formula & symmetry & method & calculated band-gap energy [eV] \\
\hline
La$_{3}$Cu$_{3}$Sb$_{4}$ & I$\bar{4}$3d, #220 & HSEsol & 0.51 \\